Computed values

TiWPb (No. 129) | r2SCAN | magnetic moment per atom 0.00 μB per atom